First-principles data

Crystal & Space group & System & Method & (+/0) thermodynamic transition level above the valence band edge [eV] & Donor ionization energy (+/0) [eV] & Acceptor ionization energy (0/−) [eV] & (0/−) thermodynamic transition level below the conduction band edge [eV] \\
\hline
Ca$_{5}$Ge$_{3}$O$_{11}$ & P-1 & Li-on-Ca substitution (Li$_{\mathrm{Ca}}$), Wyckoff 2i, at 0.07 0.45 0.75 in direct coordinates & DD-RSH-CAM & 2.02 & 5.13 & 2.52 & 4.63 \\